Calculated properties

Q: What does HSE06 ΔSCF on r2SCAN+rVV10 geometries give for a surface Zn atom (bonded to 3 O, and to O of the adsorbate; 1.2 Å below the adsorbate-free surface's top heavy atom) beside the adsorbed product of the step O-Sn(NMe2)3* + H2O → O-Sn(NMe2)2(OH)* + HNMe2 (earlier: Sn(NMe2)4 binds at O-H and loses NMe2 as HNMe2) on hydroxylated wurtzite ZnO(0001) (5.6 bridging OH/nm²) (adsorbate coverage of 0.92 per nm²) (remark: its lab check passed, but had no case like this; the slab has an unscreened polarization field; the slab's own field lowers the top's lines by roughly 0.2 eV against the substrate's; the product may have lower forms)?
A: The Zn 2p3/2 binding energy shift relative to the substrate peak is 0.11 eV.